Computed values

| Crystal | Space group | Case | Functional | Remark | Result |
|---|---|---|---|---|---|
| Y4AlGaN6 | P-3m1, No. 164 | superlattice, 2/2 stacking | HSE06@PBE | - | calculated band gap 1.81 eV |
| Y2CF | R-3m | - | optB88-vdW | - | density of states N(E) averaged over approximately EF ± 0.4 eV 0.388 states/eV per atom |
| Au3CuSn2Sb2 | P2/m, No. 10 | superlattice, 1/1 stacking | PET-OMAD-S (machine-learned potential) | - | cell volume per atom 21.8 Å^3/atom |
| In2AlGaAs4 | Pm, No. 6 | superlattice, 2/2 stacking | DFT (PBEsol) | - | D_calc 5.138 g cm⁻³; average nearest-neighbour interatomic distance 2.496 Å; lattice parameter a 7.177 Å; b 4.137 Å; c lattice constant 13.63 Å; conventional unit cell angle β 90.00 ° |
| HfNbVTiSi8 | Cm, No. 8 | superlattice, 1/1 stacking | SevenNet-l3i5 (machine-learned potential) | - | bulk modulus K 160 GPa |
| ScBiSe2Te | - | 2D sheet | r2SCAN meta-GGA | doubtful: it includes the strain energy of another functional's geometry | E_form -1.06 eV/atom |
| 1T-TiSe2 | - | - | r2SCAN+D3(BJ) | doubtful | density of states N(E) averaged over approximately EF ± 0.4 eV 0.236 states/eV per atom |
| In3PSb2 | P3m1 | - | PET-OMAD-S (machine-learned potential) | - | cell volume per atom 31.4 Å^3/atom |
| Pb2Sn2S2TeSe | Pc, No. 7 | superlattice, 2/2 stacking | optB88-vdW | doubtful | hole effective mass (harmonic mean over directions) 0.163 m₀ |
| CeYCu4Si2Ge2 | P4mm | 1 + 1 superlattice | DFT (PBEsol) | - | density of states N(E) averaged over approximately EF ± 0.4 eV 0.690 states/eV per atom; spin polarization around the Fermi energy 29.16 %; highest spin magnetic moment among all atomic sites 0.326 Bohr magnetons |
| Co4NiCu3 | P2, No. 3 | - | DFT-LDA | doubtful: it includes the strain energy of another functional's geometry | E_form 0.16 eV/atom |
| InGaS2 | - | 2D sheet, bilayer, 180° twist, S above a hollow site | HSE06 hybrid DFT | - | calculated band gap 2.35 eV |